RhSbTe in P2₁3, No. 198 by DFT-r2SCAN → r2SCAN-calculated ε_inf 22.98
Sr3CdS4 in P-43m by DFT-r2SCAN → energy of the next band above the CBM at the same k-point, relative to the CBM 1.65 eV, minimum energy spacing between the highest and second-highest valence bands near the band edge 0.00 eV, mh* along the lightest direction 10.44 mₑ, largest principal effective mass of holes 10.44 mₑ, depth of the highest opposite-spin valence state below the valence band maximum 0.00 eV, separation ΔE between the top valence band and the next lower band at the hole band edge 0.00 eV
scandium oxysulfide (Sc₂O₂S) in P6₃/mmc, No. 194 by the study of doping limits (r²SCAN, against HSE06's band edges) → EC − EF at the n-type doping limit -0.51 eV, p-type dopability limit above the valence band edge 0.03 eV
Cu8Hg3IrSi4Te8Se8 in C2 by r²SCAN+rVV10 → ΔHf -0.17 eV atom⁻¹
InTa7O19 in P-6c2, interstitial Te by the study of a defect (r²SCAN, against HSE06's band edges) → defect formation energy at mid-gap under the most favorable growth conditions -1.91 eV, midgap interstitial formation energy E_form relative to the elemental phase -1.91 eV
Sn₄Pd₆Na in P6̄m2, No. 187 by DFT-r2SCAN → ΔHf -0.49 eV atom⁻¹
Co₇Fe in P6̄m2, No. 187 by DFT-r2SCAN → maximum local magnetic moment 2.87 Bohr magnetons, magnetisation μ0M 2.03 T, magnitude of the spin polarisation P at the Fermi energy 71 %, magnetic energy difference ΔE = E_other − EFM (lowest-energy other order) 139 meV per magnetic atom
Cs₆SI₄ (011̄2) surface in R3̄c, No. 167 by r²SCAN+rVV10 → surface energy per unit area 0.21 J/m^2